| crystal | symmetry | method | net magnetization [μB/atom] |
|---|---|---|---|
| LaGaN | Cmcm, No. 63 | r²SCAN+rVV10 | 0.00 |
| Ca2LaCd2Ge2O8(AsO4) | I41/acd, No. 142 | r2SCAN meta-GGA | 0.00 |